DFT results

## NiZrGe [P6₃mc, #186], (101̄0) facet, thickness t = 3.5 Å
DFT-HSE06 results
density of electronic states g(E) within roughly 0.2 eV on either side of the Fermi level: 0.808 states/eV per atom

## InAuSb [F4̄3m, #216], (110) facet, thickness t = 11.8 Å
DFT (LDA) results
density of electronic states g(E) within roughly 0.2 eV on either side of the Fermi level: 0.545 states/eV per atom

## Mg4Co [C2/c], (001) surface, 15.6 Å film
DFT-PBEsol results
density of electronic states g(E) within roughly 0.2 eV on either side of the Fermi level: 0.555 states/eV per atom
spin polarisation of the electronic states near the Fermi level: -18.69 %
maximum site-projected spin moment: 1.061 μB

## MnPt2Ni9 [P-3m1], (0001) surface, 18.6 Å film
DFT-r2SCAN results
density of electronic states g(E) within roughly 0.2 eV on either side of the Fermi level: 0.750 states/eV per atom
maximum site-projected spin moment: 3.738 μB

## PdSrSi₃ [I4mm, #107], (100) facet, thickness t = 6.4 Å
HSEsol results
remark: doubtful
density of electronic states g(E) within roughly 0.2 eV on either side of the Fermi level: 0.334 states/eV per atom

## Zn₆Zr₂Sc [P6/mmm, #191], (101̄0) facet, thickness t = 19.2 Å
vdW-DF2 results
density of electronic states g(E) within roughly 0.2 eV on either side of the Fermi level: 0.961 states/eV per atom

## AlAgYLa [P4mm, #99], (110) facet, thickness t = 10.1 Å
DFT-PBEsol results
density of electronic states g(E) within roughly 0.2 eV on either side of the Fermi level: 0.952 states/eV per atom

## Ti3In3Al2 [P-62m], (10-10) surface, 19.2 Å film
DFT-PBEsol results
density of electronic states g(E) within roughly 0.2 eV on either side of the Fermi level: 0.723 states/eV per atom

## Ir3Rh [I4/mmm], (100) surface, 3.8 Å film
HISS results
density of electronic states g(E) within roughly 0.2 eV on either side of the Fermi level: 1.055 states/eV per atom

## CoW₂ [I4/mcm, #140], (101) facet, thickness t = 3.7 Å
AM05 results
density of electronic states g(E) within roughly 0.2 eV on either side of the Fermi level: 1.257 states/eV per atom

## Ga₅Mg [C2/m, #12], (010) facet, thickness t = 8.0 Å
DFT-HSE06 results
density of electronic states g(E) within roughly 0.2 eV on either side of the Fermi level: 0.332 states/eV per atom

## Cr₂ScTe₄ [C2/m, #12], (110) facet, thickness t = 11.3 Å
DFT-r2SCAN results
density of electronic states g(E) within roughly 0.2 eV on either side of the Fermi level: 0.385 states/eV per atom
spin polarisation of the electronic states near the Fermi level: 99.99 %
maximum site-projected spin moment: 3.720 μB

## Mn2Ag2AlS6 [C2/m], (110) surface, 9.7 Å film
DFT-PBEsol results
density of electronic states g(E) within roughly 0.2 eV on either side of the Fermi level: 0.448 states/eV per atom
spin polarisation of the electronic states near the Fermi level: -11.31 %
maximum site-projected spin moment: 3.002 μB

## Zn₂Ag₂La, slab cut parallel to the (100) plane, around 8 Å in thickness, indices relative to the ordered structure's axes, outermost Ag exchanged for Au
SOGGA results
density of electronic states g(E) within roughly 0.2 eV on either side of the Fermi level: 0.600 states/eV per atom

## Ag₃O₄, slab cut parallel to the (010) plane, approximately 9 Å thick, with N on the outermost O sites
DFT (LDA) results
density of electronic states g(E) within roughly 0.2 eV on either side of the Fermi level: 0.412 states/eV per atom

## AgSb2Te4 [R-3m], sheet, 2 layers
TM results
density of electronic states g(E) within roughly 0.2 eV on either side of the Fermi level: 0.457 states/eV per atom

## MgHf2Ir3 [P4/mmm], (101) surface, 12.0 Å film
r2SCAN+SOC results
density of electronic states g(E) within roughly 0.2 eV on either side of the Fermi level: 0.415 states/eV per atom

## Bi₂Ti [Fddd, #70], (010) facet, thickness t = 10.1 Å
DFT-PBEsol results
density of electronic states g(E) within roughly 0.2 eV on either side of the Fermi level: 0.844 states/eV per atom

## FeTaZr₂, slab cut parallel to the (110) plane, approximately 9 Å thick, with Co on the outermost Fe sites
DFT-HSE06 results
density of electronic states g(E) within roughly 0.2 eV on either side of the Fermi level: 0.548 states/eV per atom

## Sn₂La₂Sr [P4/mbm, #127]
HISS results
density of electronic states g(E) within roughly 0.2 eV on either side of the Fermi level: 0.352 states/eV per atom

## Al₅CuMn₄ [P4/mmm, #123], (110) facet, thickness t = 7.8 Å
DFT-r2SCAN results
density of electronic states g(E) within roughly 0.2 eV on either side of the Fermi level: 0.470 states/eV per atom
spin polarisation of the electronic states near the Fermi level: -44.33 %
maximum site-projected spin moment: 3.842 μB

## In₅Ag [P4/mmm, #123], (110) facet, thickness t = 4.6 Å
DFT (LDA) results
density of electronic states g(E) within roughly 0.2 eV on either side of the Fermi level: 0.557 states/eV per atom

## SnZrScC [P6₃mc, #186], (101̄0) facet, thickness t = 11.6 Å
DFT-PBEsol results
remark: doubtful
density of electronic states g(E) within roughly 0.2 eV on either side of the Fermi level: 0.482 states/eV per atom

## Y3AgCu2 [P4/mmm], (110) surface, 4.9 Å film
N12 results
density of electronic states g(E) within roughly 0.2 eV on either side of the Fermi level: 1.138 states/eV per atom